First-principles data

Task: estimate the DFT (r2SCAN) result for monoclinic GdBiO3 [P21/m].
Answer: G-modulus 39 GPa and Young's modulus 98 GPa

Q: What does DFT (r2SCAN) give for orthorhombic Ac3Cu4Si4 [Immm]?
A: The atomic volume is 20.9 Å^3/atom.

Q: What does DFT (r2SCAN) give for Ruddlesden–Popper K2La2Ti3O10 (face: (0 0 1))?
A: The ⟨γ⟩_Wulff is 0.47 J/m^2, the largest {hkl} Wulff area fraction is 70 %, the flatness of the Wulff polyhedron is 4.21, the crystal elongation from the Wulff construction is 1, the degree of sphericity of the equilibrium crystal habit is 0.65 and the ΔEf (5 nm particle) is -3.249 eV per atom.

Task: estimate the DFT (r2SCAN) result for orthorhombic Rb2CuCl3 [Pnma].
Answer: atomic volume 28.6 Å^3/atom

Q: What does r2SCAN+rVV10 give for trigonal Ga2GeSe2 (11-20) [P3m1]?
A: The specific surface energy is 0.85 J/m^2.

Q: What does RPBE give for tetragonal Mg9PtAu8Sn9 (100) [I-4m2]?
A: The ΔE_H (RPBE) is 0.11 eV, the ΔE_S (RPBE) is -0.94 eV and the RPBE adsorption energy difference E_ads(H) − E_ads(S) is 1.05 eV.

Task: estimate the DFT (r2SCAN) result for orthorhombic La2SnO [Cmcm].
Answer: atomic volume 27.7 Å^3/atom

Task: estimate the DFT (r2SCAN) result for tetragonal Zr3Au4Sn4 [I-42m].
Answer: magnetic moment per atom 0.00 μB per atom

Task: estimate the DFT (r2SCAN) result for tetragonal NaBa2La(CN2)4 [P422].
Answer: formation energy per atom -0.85 eV per atom

Q: What does DFT (r2SCAN) give for Ta2Nb3Re5 [P4/mmm]?
A: The G-modulus is 150 GPa and the Young's modulus is 383 GPa.

Q: What does DFT-PBEsol give for orthorhombic Ba3(O2)7 [Cmmm]?
A: The formation energy per atom is -1.08 eV per atom.

Task: estimate the DFT (r2SCAN) result for the (110) surface of Cu2ZnSiTe4 [Pc].
Answer: specific surface energy 0.27 J/m^2